Ti6N2O (space group P-31m) by SevenNet-l3i5 (machine-learned potential) -> Hill shear modulus 77.37 GPa, VRH Young's modulus 201.7 GPa, elastic tensor component C11 311.5 GPa, elastic tensor component C12 116.8 GPa, elastic tensor component C13 108.0 GPa, elastic tensor component C33 258.4 GPa
hexagonal GeSb4Te7, tungsten atom occupying an antimony lattice site (site 2 of 2), 1 in 16 by MS-B86bl -> total magnetization of the cell 2.998 μ_B, largest local spin magnetic moment μ_spin 1.757 μ_B
ordered In0.6Al0.3Ga0.1P0.2As0.8 (space group C2) by GAM (remark: doubtful: it includes the strain energy of another functional's geometry) -> E_mix (ref. In3Al2PAs4 and In3Ga2PAs4, both Imm2) 1.041 meV/atom
NiCu, (001)-cut slab, about 8 Å thick ({10-11} on the underlying hexagonal axes), with Ag for the outermost Cu by PBEsol -> mean nearest-neighbour distance 2.427 angstrom, distance between the outermost atomic planes 7.585 angstrom, nearest-neighbour distance from a substitution site to the rest of the slab 2.580 angstrom
ZrTi2Sn2S10 (space group C2/m), ultrathin sheet, 2 layers by LDA -> harmonic mean of the directional hole effective masses 0.301 mₑ
Co2Ni4CuPt3 (space group C2) by PET-OMat-S (machine-learned potential) -> Hill shear modulus 84.11 GPa, VRH Young's modulus 220.1 GPa, highest Γ-point phonon frequency of the simulation cell 250.1 cm-1, E_mix (ref. CoNi2Cu2 and CoNi2Pt2, both Imm2) -13.43 meV/atom, ν_VRH 0.308, isotropic aggregate VP 4.777 km s⁻¹
HfCoGe (space group P-62c), neutral germanium antisite on the cobalt site (next to 3 Ge and 6 Hf), 36-atom cell by HSE06 -> electronic DOS in a window of about ±0.4 eV centered on the Fermi energy 0.209 states/eV per atom
HfNb2C3 (space group P-3m1), (10-10) slab, 8.3 Å film by r2SCAN+SOC -> electronic DOS in a window of about ±0.2 eV centered on the Fermi energy 0.352 states/eV per atom